Computed values

GGA-PBEsol predicts that LiScBi₂O₆ (space group R3, no. 146) (remark: without LO-TO splitting) has a highest zone-center phonon of 548 cm-1.